vanadium oxymonochloride (Pmmn, no. 59), neutral Cl vacancy (Vac_Cl), +1.5% biaxial strain in the (001) plane, 24-atom supercell; rVV10; mean outward shift of the defect site's first shell of neighbours 0.260 Å; largest shift of a host atom 0.274 Å
(110)-oriented Heusler SnCo2Ti surface (Fm-3m, no. 225), film thickness 8.5 Å; PBEsol; work function 4.34 eV
Ca2OsH6 (Fm-3m), (111) surface, 12.4 Å film; r2SCAN; ionization energy 3.92 eV
ordered Si0.25Ge0.75O2 (C2, no. 5); PBEsol; volume 14.7 Å³ per atom
In2Sb2Se3Te3 (Cm), sheet, 1 layer; LDA (remark: doubtful); work function 5.48 eV
SnHfZr2Pb4O12 (I4mm, no. 107); PBE; formation energy -2.24 eV per atom
ordered Mo0.75W0.25SSe (R3m, no. 160), atomically thin sheet, 1L nanosheet; MACE-MPA-0+D3(BJ) (machine-learned potential); cleavage energy 0.52 J/m²
GeSi3C3Sn (P3m1, no. 156); PBE; density of states within about 0.2 eV of the Fermi level 0.131 states/eV per atom
ordered W0.5Mo0.5Te1.5S0.5, atomically thin sheet; optB88-vdW (remark: doubtful: it includes the strain energy of another functional's geometry); energy of mixing from WMoTe4 and WMoS4 as such sheets -14.37 meV/atom
BeGeAsP (Pm, no. 6), neutral P vacancy (V_P) (next to 3 Be and 1 Ge), pure-element reservoirs, 32-atom supercell; PBE; formation energy 1.90 eV
NiCoSi4 (P4/mmm, no. 123), Cu replacing Ni (Cu_Ni), 1 of 4 replaced; PBEsol (remark: doubtful: it includes the strain energy of another functional's geometry); substitution energy 1.76 eV
MnSe2 (Pa-3), (001) surface, 11.6 Å film; r2SCAN (remark: not the ground state; doubtful); work function 4.84 eV